| Compound | Case | Method | Remark | Vacuum work function [eV] |
|---|---|---|---|---|
| Nb1 S1 Se1 | two-dimensional crystal, in-plane strain: +0.5%, biaxial | r2SCAN | doubtful | 5.8 |
| Te8 V1 W1 Zr2 | two-dimensional crystal | LDA | not the ground state | 4.9 |
| Ga1 Sb1 | two-dimensional crystal, using the AlSb cell parameters | PBEsol | doubtful | 4.1 |
| Hf1 Se2 Sn1 Te2 | two-dimensional crystal | AM05 | doubtful | 5.4 |
| Br2 La1 Zr1 | two-dimensional crystal | PBEsol | doubtful | 4.2 |
| PTeAsSe2 | sheet, +6% uniaxial strain in its plane, at right angles to a shortest lattice vector | PBE | doubtful | 4.6 |
| HfPtSe3Te | sheet, -0.8% biaxial strain in its plane | PBE | doubtful | 4.4 |
| VWS2Se2 | sheet | PBE+rVV10L | - | 5.5 |
| Fe1 Se1 | two-dimensional crystal, in-plane strain: +3%, biaxial | r2SCAN | doubtful | 4.6 |
| ZrTiP2Cl2 | sheet | PBE | doubtful | 5.6 |
| Ga2 Se2 Te1 | two-dimensional crystal | rSCAN | - | 5.4 |
| S1 Te1 Ti1 | two-dimensional crystal | RPBE | doubtful | 5.0 |
| Nb1 S6 W1 Zr1 | two-dimensional crystal, using the NbWReS<sub>6</sub> cell parameters | WC | - | 5.9 |
| Ge1 Sb2 Se2 Te2 | two-dimensional crystal, using the SnSb<sub>2</sub>Se<sub>2</sub>Te<sub>2</sub> cell parameters | LDA | doubtful | 5.4 |
| Re1 Se1 Te1 | two-dimensional crystal | RPBE | - | 4.0 |
| Se2 W1 | two-dimensional crystal | PBE | - | 5.0 |
| Se4 Sn1 Ti1 | two-dimensional crystal | PBEsol | - | 5.8 |
| Cl6 Fe1 V1 | two-dimensional crystal | RPBE | - | 6.2 |
| S4 Se2 Ti2 V1 | two-dimensional crystal | PBE | doubtful | 5.6 |
| CoCl2 | sheet, +1.2% biaxial strain in its plane | LDA | - | 6.0 |
| Bi1 Ge1 S4 Sb1 | two-dimensional crystal | PBEsol | doubtful | 5.9 |
| Mo1 Se4 Ta1 | two-dimensional crystal, +1.5% in-plane uniaxial strain perpendicular to the shortest lattice vector | rev-vdW-DF2 | - | 5.7 |
| VSnSe4 | sheet | r2SCAN | - | 5.8 |
| InBiPBr | sheet | PBEsol | doubtful | 4.8 |
| Br2 Co1 Cr1 S2 | two-dimensional crystal | PBEsol+U | doubtful | 5.9 |
| Nb1 S2 | two-dimensional crystal, using the VS<sub>2</sub> cell parameters | r2SCAN | - | 6.1 |
| TaSe2 | sheet | PBEsol | - | 4.8 |
| Re1 S4 W1 | two-dimensional crystal | MS2 | - | 4.4 |
| Ta1 Te2 | two-dimensional crystal | r²SCAN+rVV10 | - | 5.0 |
| Hf2 Se3 Te3 Ti1 | two-dimensional crystal, in-plane strain: +1.5%, biaxial | PBE | - | 5.0 |
| Br1 P1 V1 | two-dimensional crystal | PBE | doubtful | 3.9 |
| Nb3Se4S2 | sheet | PBEsol | - | 5.1 |